Compound	System	Theory	Remark	Minimum segregation energy over all sites, relative to a substitutional site in bulk Al3Sc (negative if bound) [eV]
Mn substituting for Sc at the Σ11 (113)[1-10] symmetric tilt grain boundary in L12 Al3Sc	one solute atom per 1.11 nm²	r²SCAN	not checked against measurements	-0.65
tungsten substituted for scandium at the coincidence-site-lattice (CSL) interface of Al3Sc(111) and Ru(0001)	one impurity atom per 0.87 nm², near-coincidence match of 3:13 surface cells, in-plane rotation 16.1°, misfit accommodated by straining the ruthenium 2.7% and 2.7%	GGA-PBEsol	not checked against measurements; an idealized interface, with no sites tried inside the Ru	-1.23
phosphorus substituted for scandium at the coincidence-site-lattice (CSL) interface of Al3Sc(111) and Ti(0001)	one impurity atom per 0.87 nm², near-coincidence match of 1:4 surface cells, in-plane rotation 0°, misfit accommodated by straining the titanium -1.6% and -1.6%	RPBE	not checked against measurements; an idealized interface, with no sites tried inside the Ti	-1.88
Mn in place of Al at the Al3Sc(111) / TaN(0001) (WC-type, Ta-terminated) coincidence interface	0.87 nm² of interface per solute atom, surface cell ratio 1:4, relative rotation 0°, residual TaN strain -1.6% / -1.6%	r²SCAN	not checked against measurements; an idealized interface, with no sites tried inside the TaN	0.29
interfacial Ti replacing Al in the CSL-matched interface of Al3Sc(111) with a two-layer graphene stack	interfacial area of 0.87 nm² per solute, 3:16 surface-cell matching, rotated 30°, strains of 1.8% and 1.8% applied to the graphene	RPBE+D4	not checked against measurements; an idealized interface, with no sites tried inside the graphene	-0.01